HSE06 predicts that LaY<sub>5</sub>Ir<sub>2</sub>O<sub>14</sub> (lanthanum yttrium iridium oxide) in No. 12 (remark: doubtful: it includes the strain energy of another functional's geometry) has a ΔE<sub>mix</sub> vs. Cmcm La<sub>3</sub>IrO<sub>7</sub> and Cmcm Y<sub>3</sub>IrO<sub>7</sub> of -15.79 meV/atom.